Calculated properties

SevenNet-l3i5 (machine-learned potential) gives a $\mathrm{P_{S}}$ center in Cd$_{3}$SSe$_{2}$ [No. 164] (1 out of 4) a substitution energy E$_{sub}$ of 1.45 eV.

PET-OMat-S+D3(BJ) (machine-learned potential) predicts that a $\mathrm{Ge_{Bi}}$ center (next to 1 Se and 5 Te) in BiSbSeTe$_{2}$ [No. 1] (1 out of 6) has a substitution energy E$_{sub}$ of 0.29 eV.